Task: estimate the GGA-PBEsol result for tetragonal cadmium indium selenide (CdIn2Se4) (space group I-42m) (remark: doubtful).
Answer: mean high-frequency relative permittivity 8.314 and directionally averaged long-wavelength refractive index 2.883

Q: What does r2SCAN+D3(BJ)-ATM give for rhombohedral RbCsHCl (space group R3m)?
A: The mean high-frequency relative permittivity is 2.507, the directionally averaged long-wavelength refractive index is 1.583 and the optical anisotropy Δn (n_e − n_o) is 0.004.

Task: estimate the r2SCAN+D3(BJ)-ATM result for AlSiO3 (space group P-31m).
Answer: mean high-frequency relative permittivity 3.036, directionally averaged long-wavelength refractive index 1.742 and optical anisotropy Δn (n_e − n_o) -0.035

Q: What does r2SCAN+D4 give for tetragonal ordered SrS0.2Se0.8 (space group I4/mmm) (under 4 GPa pressure)?
A: The mean high-frequency relative permittivity is 4.768, the directionally averaged long-wavelength refractive index is 2.184 and the optical anisotropy Δn (n_e − n_o) is -0.002.